SiAsS in P-1 was studied in r2SCAN+rVV10, where its mean phonon frequency (Si) equals 359 cm-1, its mean phonon frequency (As) equals 165 cm-1 and its mean phonon frequency (S) equals 252 cm-1.
Within r2SCAN with spin–orbit coupling, p-type conduction in BaTa2O6 in No. 55 is found to have a Seebeck coefficient at 600 K (doping 1e+18 per cm³) of 755 μV/K, a Seebeck coefficient at 600 K (doping 1e+19 per cm³) of 557 μV/K, a Seebeck coefficient at 600 K (doping 1e+20 per cm³) of 360 μV/K and a Seebeck coefficient at 600 K (doping 1e+21 per cm³) of 174 μV/K.